Calculated properties

DFT (PBEsol) gives trigonal WSnBaO₆ (space group P312, #149) a hole effective mass m_h* harmonically averaged over directions of 1.917 m_0, a G_VRH of 34.79 GPa, an E_Hill of 92.13 GPa, a C11 of 193.2 GPa and a C12 of 105.2 GPa.

PBEsol+D3(BJ) predicts that tetragonal AlAgSiSe₄ (space group I4̄, #82) has a hole effective mass m_h* harmonically averaged over directions of 0.846 m_0.

mBJ gives trigonal LaNaSe₂ (space group P3̄m1, #164) a hole effective mass m_h* harmonically averaged over directions of 0.870 m_0.

DFT (r2SCAN) gives monoclinic Ga₄BAs₃Sb₂ (space group Cm, #8) a hole effective mass m_h* harmonically averaged over directions of 0.113 m_0.

DFT (PBEsol) gives tetragonal ZnMg₆O₇ (space group I4/mmm, #139) a hole effective mass m_h* harmonically averaged over directions of 0.825 m_0, a G_VRH of 117.3 GPa, an E_Hill of 284.5 GPa, a C11 of 332.2 GPa and a C12 of 59.85 GPa.

r²SCAN+D3(BJ) gives Se4I4BrCl3 (space group P1) a hole effective mass m_h* harmonically averaged over directions of 0.842 m_0, a highest Γ-point phonon frequency of the simulation cell of 364.2 cm⁻¹ and an enthalpy of mixing ΔH_mix from the P1 end members SeICl and SeIBr of 0.317 meV per atom.

rVV10 gives triclinic CrBr₂Cl (space group P1, #1) (remark: doubtful) a hole effective mass m_h* harmonically averaged over directions of 2.536 m_0.

DFT (PBEsol) gives monoclinic Be₄Li₂NaKSb₄ (space group C2/m, #12) a hole effective mass m_h* harmonically averaged over directions of 0.287 m_0, a G_VRH of 23.95 GPa, an E_Hill of 59.29 GPa, a highest Γ-point phonon frequency of the simulation cell of 515.6 cm⁻¹, a Poisson's ratio (Hill) of 0.238 and an isotropic aggregate V_P of 4.145 km/s.

WC gives rhombohedral InKCl₃ (space group R3, #146) a hole effective mass m_h* harmonically averaged over directions of 1.305 m_0.

DFT (r2SCAN) predicts that orthorhombic VSrNO₂ (space group Ima2, #46) has a hole effective mass m_h* harmonically averaged over directions of 1.297 m_0.

mBEEF gives monoclinic HfSnO₃ (space group P2₁/m, #11) (remark: doubtful) a hole effective mass m_h* harmonically averaged over directions of 1.133 m_0.

TASK predicts that cubic Al₄SbBi₃ (space group P4̄3m, #215) has a hole effective mass m_h* harmonically averaged over directions of 0.134 m_0.

PBEsol+D3(BJ)-ATM gives tetragonal Cu₂MgSiSe₄ (space group I4̄2m, #121) a hole effective mass m_h* harmonically averaged over directions of 0.329 m_0, a G_VRH of 23.38 GPa, an E_Hill of 63.42 GPa, a C11 of 95.65 GPa, a C12 of 68.67 GPa and a C13 of 62.29 GPa.

DFT (r2SCAN) predicts that orthorhombic Hg₃MgS₃Te (space group Pmn2₁, #31) has a hole effective mass m_h* harmonically averaged over directions of 0.234 m_0.

r²SCAN+SOC predicts that trigonal ZnHg₂Cd₃S₆ (space group P3m1, #156) has a hole effective mass m_h* harmonically averaged over directions of 0.421 m_0.

r²SCAN+D3(BJ) predicts that trigonal Ga₄InBP₆ (space group P3m1, #156) has a hole effective mass m_h* harmonically averaged over directions of 0.302 m_0.